[r²SCAN on HSE06 geometries] α-Al2O3, missing aluminum atom (v_Al), charge -2, spin 1/2, about C1 symmetry, nucleus: Al with 6 O at 1.84 to 1.99 Å, 1.99 Å from the atom with the most spin (remark: the isotropic part lacks core polarization): isotropic hyperfine parameter a for ²⁷Al = -12.0 MHz, axial part b of the aluminum-27 hyperfine interaction (A∥ = A_iso + 2b) = 0.70 MHz